First-principles data

C at an interstitial site near the interface of nitrided SiO2 on 4H-SiC(11-20), 5.3 Å into the amorphous SiO2 from interface 2, bonded to 1 O + 1 Si at charge +2, bonded to 1 O + 2 Si at charge -1 | HSE (remark: one site in one model; a metastable level; includes a wider rearrangement of the stack; this method missed its lab check; includes rebonding) | vertical level above valence band of 4H-SiC (charge +2 to +1) 2.63 eV | relaxation energy after the vertical transition (charge +2 to +1) 2.17 eV | mass-weighted displacement ΔQ between the charge states (+2/+1) 8.4 amu^½ Å